GFN1-xTB (tight binding) predicts that AlGa4In2P7 [Imm2] (+1% uniaxial strain along [100]) has a strain-induced change in total energy of 0.648 meV/atom and a uniaxial stress σ (positive in tension) of 0.900 GPa.
PET-MAD-S 1.6 (machine-learned potential) predicts that At2CsFr [P4/mmm] (+1.6% biaxial strain in the (001) plane, other dimensions held) has a strain-induced change in total energy of 1.510 meV/atom and a half-trace of the in-plane stress tensor (compression negative) of 0.256 GPa.
LDA predicts that potassium orthovanadate [I-42m] (+2% biaxial strain in the (001) plane, other dimensions held) has a strain-induced change in total energy of 4.574 meV/atom and a half-trace of the in-plane stress tensor (compression negative) of 1.864 GPa.
SevenNet-l3i5 (machine-learned potential) predicts that AlGeMn2 [I4mm] (-1% uniaxial strain along [110]) has a strain-induced change in total energy of 0.720 meV/atom and a uniaxial stress σ (positive in tension) of -1.643 GPa.